Computed values

According to ωB97X-D3(BJ), gaseous ScF2⁺ (singlet, cation of: scandium difluoride) has a net Hirshfeld charge on the Sc atom of 1.44 e and a Hirshfeld charge on each F atom of -0.22 e. At the r2SCAN level, V_Al at the fcc Al(111) surface (ideal cut) (remark: this method missed its lab check on pure metals' adatoms) shows an E$_{m}$ of 0.60 eV and an activation energy of diffusion, formation plus migration of 1.23 eV. According to r2SCAN on r2SCAN+rVV10 geometries, a surface Ni atom (bonded to H and 4 Si, and to B of the adsorbate; 0.2 Å above the adsorbate-free surface's top heavy atom) beside reacted B2H6 (split into B2H5 (on Ni and Si) and H (on Si)) on clean NiSi(010) (Pnma setting, b the shortest axis) (coverage 0.89 per nm²) (remark: the thin slab distorts; the surface is metastable, as it has a lower form; other products may be lower) has a Ni Bader charge (ground state) of -0.42 e and an atoms-in-molecules (AIM) charge on Ni with the core vacancy present and its charge counted of -0.04 e. According to r2SCAN+rVV10, B-substituted wurtzite AlN (8.33% cation-site substitution) ((0001) film at +2% biaxial strain, one quasi-random Al44B4N48 cell) has a (Z*$_{11}$ + Z*$_{22}$)/2 of Al, mean, with axis 3 along c of 2.54 e, a Z*$_{33}$(Al), mean, with axis 3 along c of 2.73 e, a (Z*$_{11}$ + Z*$_{22}$)/2 of B, mean, with axis 3 along c of 2.40 e, a Z*$_{33}$(B), mean, with axis 3 along c of 2.31 e, a (Z*$_{11}$ + Z*$_{22}$)/2 of N, mean, with axis 3 along c of -2.53 e and a Z*$_{33}$(N), mean, with axis 3 along c of -2.70 e. According to ωB97M-V//r2SCAN+rVV10, the reaction AlH* + 2 F* → Al vacancy + AlHF2(g) at a top Al atom (originally bonded to 4 F and 2 O) on amorphous AlOF (in a rebuilt form of the surface, 1.39 nm² cell) (remark: not checked against measurements; one site of one small amorphous model) has an energy to desorb the etch product of 5.03 eV. According to PBEsol, substitutional Cl on the Ru site at the Σ5(210)[001] symmetric tilt grain boundary of CsCl-type RuAl (0.84 solute atoms per nm²) (remark: not checked against measurements) has a most-stable-site segregation energy, bulk RuAl same-site reference, negative when bound of -1.45 eV. At the r2SCAN on r2SCAN+rVV10 geometries level, a surface Ta atom (bonded to 5 N, and to S of the adsorbate; 0.6 Å below the adsorbate-free surface's top heavy atom) beside reacted SF6 (split into F2S (on Ta) and 4 × F (on Ta)) on distorted form of the adsorbate-free c-TaN(100) surface (coverage 0.65 per nm²) (remark: the thin slab distorts; the surface is metastable, as it has a lower form; other products may be lower) shows a Ta Bader charge (ground state) of 1.77 e and an atoms-in-molecules (AIM) charge on Ta with the core vacancy present and its charge counted of 1.28 e. At the r2SCAN level, a Zn atom (bonded to 4 O at 1.91 to 2.08 Å) in amorphous InGaZnO4 of low density (5.24 g/cm³) (defect-free, quenched sample 1) (remark: such values missed their lab check; a learned potential made the glass) shows a ⁶⁷Zn NMR quadrupolar coupling parameter C_Q of 24.5 MHz and an electric-field-gradient (EFG) asymmetry η of 0.27. According to transition-state theory on rev-vdW-DF2//r2SCAN+rVV10, the reaction Si2H6(g) → Si2H5* + H* (dissociative adsorption) at the two atoms of one dimer (bare Si and bare Si) on clean Si(001)-(2×1) with a subsurface Sb atom under the reaction site (2.36 nm² cell) (remark: r2SCAN+rVV10 missed its lab check on barriers; its electronic state is in doubt) has a log10 of the number of barrier crossings per second per free site from the gas at 1 Torr, 400 °C of 2.3, a log10 of the number of barrier crossings per second per free site from the gas at 1 Torr, 600 °C of 2.1, a log10 of the number of barrier crossings per second per free site from the gas at 1 Torr, 800 °C of 2.1, a log10 of the number of barrier crossings per second per free site from the gas at 1 Torr, 1000 °C of 2.1, a log10 of the surface reaction rate constant in s⁻¹, starting from the adsorbed state, at 400 °C of 9.2 and a log10 of the surface reaction rate constant in s⁻¹, starting from the adsorbed state, at 600 °C of 9.8. According to ωB97X-D3(BJ), gaseous SBr2⁻ (doublet, anion of: sulfur dibromide) has a zero-point energy of 0.028 eV. At the HSE06 on r2SCAN+rVV10 geometries level, Zn/Mo co-doped rocksalt AlN with 12.5% Zn and 4.17% Mo on the cation sites (stress-free, one quasi-random Al40Zn6Mo2N48 cell) (remark: not checked against measurements) shows a VBO vs. wurtzite phase, anion-site alignment of -0.12 eV and a conduction-band offset relative to the wurtzite phase, aligned at the anions of -0.08 eV. According to a collision-limit estimate on ωB97M-V//PBE0-D3(BJ), the gas-phase reaction GaF3(C2H4) → GaF3 + C2H4 (remark: not checked against measurements) has a log10 of the upper limit to the high-pressure-limit rate constant (s⁻¹) at 200 °C of 9.0, a log10 of the upper limit to the high-pressure-limit rate constant (s⁻¹) at 300 °C of 10.3 and a log10 of the upper limit to the high-pressure-limit rate constant (s⁻¹) at 400 °C of 11.2.